Computed values

## TaIr contact on c-BN(110)
r2SCAN with HSE06 band edges results
remark: this method failed its lab check
ΦBn: 3.20 eV
ΦBp: 2.59 eV

## P-4m2 InGaP2(001) [zincblende (100)] on F-43m BeTe(100), fit 2
hybrid DFT (HSE06) results
remark: not checked against measurements
VBM of InGaP2 relative to BeTe: -0.55 eV
CBM of InGaP2 relative to BeTe: -1.13 eV

## B in place of Ga or In at the interface of In0.25Ga0.75As on GaAs(001), 1.56×10¹⁴ per cm²
DFT (r2SCAN) results
segregation energy from bulk GaAs: -0.08 eV
segregation energy from bulk In0.25Ga0.75As: 0.00 eV
site-energy difference ΔE (In0.25Ga0.75As interior − GaAs interior): -0.08 eV
shift of the VBO and CBO (In0.25Ga0.75As − GaAs): 0.00 eV

## Ta(110) on BaO(001) (rock salt structure)
r2SCAN+rVV10 results
equilibrium interfacial distance d0: 2.28 Å

## Ba0.5Pb0.5Zr0.25Ti0.75O3/LaScO3 on LaScO3(001)
a dielectric-dependent hybrid + SOC results
VBM of Ba0.5Pb0.5Zr0.25Ti0.75O3 relative to LaScO3: 0.703 eV
theoretical energy gap of Ba0.5Pb0.5Zr0.25Ti0.75O3: 2.781 eV
theoretical energy gap of LaScO3: 6.168 eV

## orthorhombic BiTi8O7(010)/hexagonal BeO(10-10) interface
r2SCAN+rVV10 with HSE06 band edges results
remark: this method failed a lab check: a barrier's change between two metals on one substrate
ΦBn: 4.14 eV
ΦBp: 5.45 eV

## hexagonal BeO(10-10) on top of rhombohedral Ga2O3(10-11)
r2SCAN+rVV10 results
interfacial work of separation: 2.54 J/m²
minimum atom–atom distance between film and substrate: 1.59 Å
interface dipole (ID): -0.25 eV

## HfOs contact on GaP(110)
r2SCAN with HSE06 band edges results
remark: this method failed its lab check
ΦBn: 1.01 eV
ΦBp: 1.22 eV